amorphous In-Zn oxide (In:Zn = 1:2), O atom (neighbours Zn at 2.03 Å (which has 5 O), In at 2.15 Å (6 O), Zn at 2.17 Å (5 O), In at 2.20 Å (5 O); 2.46 Å from the defect) at interstitial H (charge 0; as H on metal; nearest metals Zn at 2.2 Å, In at 2.5 Å, In at 2.6 Å, In at 2.9 Å and Zn at 3.0 Å) by LAK on r2SCAN geometries (remark: a learned potential made the glass; the structure isn't a minimum in HSE06; this form is never the stable one in HSE06) => ¹⁷O a_iso -18.7 MHz, smallest-magnitude principal value of the ¹⁷O hyperfine tensor -4.6 MHz, intermediate-magnitude principal component of the oxygen-17 hyperfine interaction -4.8 MHz, largest-magnitude principal value of the ¹⁷O hyperfine tensor -46.7 MHz
clean (-111)-oriented monoclinic HfO2 surface, N atom (bonded to 2 C and Hf; one of 2 alike) of intact adsorbed Hf(NEtMe)4, θ = 0.76 nm⁻² by HSE06 ΔSCF on r2SCAN+rVV10 geometries (remark: its lab check passed, but had no case like this) => binding energy E_b of the nitrogen 1s level with respect to the vacuum level of the surface without adsorbates (calibrated to one measured line) 402.26 eV
low-density a-InGaZnO4 (ρ = 5.53 g/cm³), defect-free quenched configuration #2 by HSE06 ΔSCF on r2SCAN geometries (remark: such values missed their lab check; a learned potential made the glass) => Δ(ΔBE) vs. crystalline In2O3 (mean O 1s BE minus mean In 3d BE) 0.23 eV, shift of the average ΔBE (O 1s − Ga 2p) from its value in crystalline β-Ga2O3 -0.21 eV, Δ(ΔBE) vs. crystalline ZnO (mean O 1s BE minus mean Zn 2p BE) -0.29 eV
phosphosilicate glass (P/Si molar ratio 0.125, simulated as Si32P4O74), reaction P-O + NH3 → P-NH2 + H-O of one molecule with one P-O bond, one bond selected for low E_TS, r = 1.58 Å, CN(attacked P) = 4 O, CN(leaving O) = 2 P, θ(P–O–P) = 132° by PBE0-D3(BJ) on r2SCAN+rVV10 geometries (remark: not checked against measurements; the glass is a bond-switching model; other bonds change too) => reactant complex energy with respect to the isolated molecule and the empty glass -0.73 eV
the reaction cyclo[C(CHCH)CHCHCHCHCH]* + O* → cyclo[C(CHC)CHCHCHCHCH]* + OH* on Ru(10-11) by optB88-vdW//rev-vdW-DF2 (remark: the same calculation in rev-vdW-DF2 missed its lab check) => reaction barrier referenced to the separately adsorbed reactants 1.37 eV
gas-phase ion-pair formation e⁻ + Mg(OH)(OiPr) → Mg(OiPr)⁺ (rearranged) + OH⁻ + e⁻ by CCSD(T)//ωB97X-D3(BJ) (remark: not checked against measurements) => thermochemical threshold at 0 K 10.04 eV
CH adsorbed on Cu(111), slab area 0.9 × 10⁻¹⁴ cm² per cell by rev-vdW-DF2 => ΔE_f per adsorbate at 1.1 nm^-2 vs. CH4(g) and H2(g), mean 2.43 eV, ΔE_f per adsorbate at 4.4 nm^-2 vs. CH4(g) and H2(g), mean 2.36 eV
an isolated pair of neutral Sc and Tc atoms, lowest electronic state found, relative to the separate atoms by scalar-relativistic ωB97M-V (remark: not checked against measurements) => interatomic potential at 0.6 Å 890.1 eV, interatomic potential at 0.7 Å 523.4 eV, interatomic potential at 0.8 Å 301.1 eV, interatomic potential at 0.9 Å 175.4 eV, interatomic potential at 1 Å 104.2 eV, interatomic potential at 1.1 Å 62.26 eV
O-covered TiN(111) (1 ML O in the sites the next N layer would occupy), 1/3 of the O carrying H, tricarbonyl(trimethylenemethane)ruthenium adsorbed, 0.93 nm² of surface per supercell by RPBE//r2SCAN+rVV10 (remark: not checked against measurements) => ΔE_ads for the molecularly adsorbed state (negative = stable) 0.24 eV
amorphous mixed oxide of indium, gallium and zinc in the atomic proportions 4:2:3, Ga atom (bonded to 4 O; 3.45 Å from the defect) at an O vacancy holding one H (charge -1; as H on metal; the missing O was bonded to 2 In and 1 Zn; nearest metals In at 1.7 Å, In at 2.1 Å, Zn at 2.1 Å, In at 3.4 Å and In at 3.5 Å) by HSE06 on r2SCAN geometries (remark: such values missed their lab check; a learned potential made the glass; metals trap two of the electrons, and in HSE06 such forms are almost never as stable as charge +1) => ⁷¹Ga quadrupolar coupling constant C_Q -10.2 MHz
ZrI⁺ → I⁺ + Zr (gas phase) by ωB97M-V//ωB97X-D3(BJ) (remark: not checked against measurements; includes a large, rough spin-orbit shift; an atom's spin-orbit lowering may be too small) => 0 K dissociation energy 6.98 eV
aqueous [Zr(NO2)(OH)3(H2O)2] complex, distorted octahedral, singlet, ligand bound by 1 O; ligand, in any protonation state: nitrite by B3LYP-D4/C-PCM with no outer waters => highest harmonic frequency 3842 cm⁻¹
a-Si3N4 with an areal density of 4.3 per nm² for NH2 and 4.3 per nm² for NH, reaction NH2* + ethanedithiol → C2H5S2* + NH3 (ethanedithiol = 1,2-ethanedithiol), in-plane cell area 1.16 nm², pressure of the gas 10 Pa by transition-state theory on r2SCAN+rVV10 (remark: this method missed its lab check on sticking probabilities; a higher saddle may lie on the way; its edge-sharing tetrahedra may be unusually reactive; one patch of a glass that a learned potential made; the saddle covers only part of the step; the slab has a lower form) => log10(r_net / s⁻¹) per site at 150 °C, competing reactions neglected -4.3, log10(r_net / s⁻¹) per site at 250 °C, competing reactions neglected -3.8, log10(r_net / s⁻¹) per site at 350 °C, competing reactions neglected -3.4, log10(r_net / s⁻¹) per site at 450 °C, competing reactions neglected -3.1
fluorine atom adsorbed on the Si termination of TaSi2(10-12), 1.0 fluorine atoms per square nanometre, energetically most favourable site by rev-vdW-DF2 => height of F relative to the top atomic plane of the clean surface 1.21 angstrom, nearest-neighbor F–Si distance 1.65 angstrom, Bader charge of the fluorine atom -0.86 e
amorphous In-Ga-O with In:Ga = 3:1, In atom (bonded to 5 O; 3.48 Å from the defect) at an O vacancy (charge +2; the missing O was bonded to 2 In and 1 Ga; nearest metals In at 2.5 Å, In at 2.6 Å, Ga at 2.9 Å, Ga at 3.1 Å and In at 3.5 Å) by DFT-r2SCAN (remark: not checked against measurements; a learned potential made the glass; without the cell's charged background, about 0.2 eV higher per unit of positive charge; with the core hole its sign may differ) => initial-state indium 1s core-electron binding energy minus its mean value in the film without defects 0.19 eV, initial-state In 1s core-level shift (CLS) from the same atom's binding energy in the pristine structure 0.21 eV
amorphous SiO2 with 4.1×10¹⁴ OH/cm², reaction [C2H3O2]* + HfCp(NMe2)3 → NMe2* + [C2H3O2]Hf(C5H5)(NMe2)2 (HfCp(NMe2)3 = (cyclopentadienyl)tris(dimethylamido)hafnium) at a full inhibitor layer of acetic acid (bound by AcOH + OH* → C2H3O2* + H2O; 3.4 per nm²), less one molecule per cell,, in-plane cell area 1.45 nm², pressure of the gas 10 Pa by transition-state theory on rev-vdW-DF2//r2SCAN+rVV10 (remark: not checked against measurements; an unconfirmed saddle; one patch of a glass that a learned potential made; the slab has a lower form; with estimated vibrations) => log10 of the rate constant from the adsorbed state in s⁻¹ at 250 °C -1.6